Calculated properties

Compound; Case; Theory; Remark; ²⁹Si principal hyperfine coupling constant (smallest in magnitude) [MHz]; Middle principal silicon-29 HFC value by magnitude [MHz]; Largest-magnitude principal component of A(²⁹Si) [MHz]
diamond cubic Si; Ge on a lattice site complexed with N on a lattice site, charge 0, spin 1/2, about C3v symmetry, nucleus: Si with 4 Si at 2.35 to 2.36 Å, 7.8 Å from the atom with the most spin, mean of 3 alike; hybrid DFT (HSE06); "sensitive to the k-mesh; rough, as it's sensitive to the k-mesh; the isotropic part lacks core polarization"; -4.38; -4.42; -4.98
4H-SiC; C on the Si site complexed with a Si-site vacancy, 4H polytype, charge -1, spin 3/2, on the hexagonal site of Si and the quasi-cubic site of Si, about Cs symmetry, nucleus: Si with 4 C at 1.82 to 1.90 Å, 3.79 Å from the atom with the most spin, mean of 2 alike; hybrid DFT (HSE06); the isotropic part lacks core polarization; 9.78; 10.3; 10.5